Cu2HgSiSe2Te2 (Fmm2, #42)
functional: HSE
theoretical energy band gap: 0.82 eV

ZrNiGe (Pnma), (100) surface, 6.5 Å film
functional: HSE
theoretical energy band gap: 0.00 eV

MgZnAl4O8 (Amm2, #38)
functional: HSE
theoretical energy band gap: 5.99 eV

Zr5NbC5 (C2/m, #12)
functional: HSE
theoretical energy band gap: 0.00 eV

Ni2Al2Se5 (P-3m1, #164)
functional: rVV10
remark: not the ground state; doubtful
theoretical energy band gap: 0.00 eV

CaCrO3, (001) thin film, around 8 Å in thickness
functional: HSE
remark: not the ground state; doubtful
theoretical energy band gap: 0.95 eV

Hf3TaNb2C6 (C2/m, #12), (010) slab, 9.6 Å thin film
functional: HSE
theoretical energy band gap: 0.00 eV

Sc3Ru2Al (P4/mmm, #123), (101) slab, 9.2 Å thin film
functional: r²SCAN
theoretical energy band gap: 0.00 eV